DFT results

| crystal | functional | remark | result |
|---|---|---|---|
| Pb(111)–Sc2Si2O7(110) (thortveitite type) interface | r2SCAN+rVV10 | this method failed a lab check: a work of adhesion's change between two substrates | work of separation (WoS) 0.36 J m⁻²; work of adhesion (capped at twice the metal surface energy) 0.36 J m⁻²; contact angle θ 103 ° |
| Cu(111)–TiSi2(010) (C49 structure) interface | r2SCAN+rVV10 | this method failed its lab check | work of separation (WoS) 3.03 J m⁻²; work of adhesion (capped at twice the metal surface energy) 3.03 J m⁻²; contact angle θ 51 ° |
| GeSe(001) [Pnma] deposited on AgAlTe2(101) [I-42d] | r2SCAN+rVV10 | - | work of interfacial separation 0.30 J m⁻²; minimum atom–atom distance between film and substrate 2.58 angstrom; interfacial dipole -0.09 eV |
| Ru2B3(10-11) [P6_3/mmc] deposited on Cu2HgSiTe4(001) [I-42m] | r2SCAN+rVV10 | this method failed a lab check: work of separation | work of interfacial separation 1.70 J m⁻² |
| Im-3m Nb(110) on Fm-3m MnO(100) | r2SCAN+rVV10 | this method failed a lab check: work of separation | work of interfacial separation 1.82 J m⁻² |
| ScSb(100) [Fm-3m] deposited on ZnSe(110) [F-43m] | r2SCAN+rVV10 | this method failed a lab check: work of separation | work of interfacial separation 0.31 J m⁻² |
| MoO2(101) [P4_2/mnm] deposited on Sn(100) [I4_1/amd] | r2SCAN+rVV10 | - | work of interfacial separation 1.13 J m⁻²; minimum atom–atom distance between film and substrate 2.92 angstrom |
| HfO2(101) [P4_2/nmc] deposited on KTbS2(0001) [R-3m] | r2SCAN+rVV10 | - | work of interfacial separation 0.23 J m⁻²; minimum atom–atom distance between film and substrate 2.86 angstrom; interfacial dipole 0.55 eV |
| Pd(001)–BaO-terminated BaZrO3(001) (cubic perovskite type) interface | r2SCAN+rVV10 | this method failed a lab check: a work of adhesion's change between two substrates | work of separation (WoS) 1.18 J m⁻²; work of adhesion (capped at twice the metal surface energy) 1.18 J m⁻²; contact angle θ 116 ° |
| I4/mmm CaO2(001) on P21/c La2SiO5(100) | r2SCAN+rVV10 | - | work of interfacial separation 0.98 J m⁻²; minimum atom–atom distance between film and substrate 2.32 angstrom; interfacial dipole 0.77 eV |
| LaZn5(10-10) [P6/mmm] deposited on Co2FeAl(110) [Fm-3m] | r2SCAN+rVV10 | - | work of interfacial separation 3.32 J m⁻²; minimum atom–atom distance between film and substrate 2.38 angstrom; ΔΦ (LaZn5 relative to Co2FeAl) -0.56 eV |
| Ni(111) [Fm-3m] deposited on HfS2(0001) [P-3m1] | r2SCAN+rVV10 | this method failed a lab check: work of separation | work of interfacial separation 1.24 J m⁻² |
| WN(0001) [P-6m2] deposited on YB6(111) [Pm-3m] | r2SCAN+rVV10 | - | work of interfacial separation 5.50 J m⁻²; minimum atom–atom distance between film and substrate 2.27 angstrom; ΔΦ (WN relative to YB6) 0.98 eV |
| Cu(111)–OsB2(210) (ruthenium diboride type) interface | r2SCAN+rVV10 | - | work of separation (WoS) 3.02 J m⁻²; work of adhesion (capped at twice the metal surface energy) 3.02 J m⁻²; contact angle θ 51 °; equilibrium interfacial distance d0 1.22 angstrom |
| Ag2SiS3(10-1) [P2_1/c] deposited on SnS2(0001) [P-3m1] | r2SCAN+rVV10 | - | work of interfacial separation 0.24 J m⁻²; minimum atom–atom distance between film and substrate 2.54 angstrom; interfacial dipole 0.29 eV |
| ZrS2(0001) [P-3m1] deposited on Ag2SiS3(10-1) [P2_1/c] | r2SCAN+rVV10 | - | work of interfacial separation 0.22 J m⁻²; minimum atom–atom distance between film and substrate 2.58 angstrom; interfacial dipole -0.28 eV |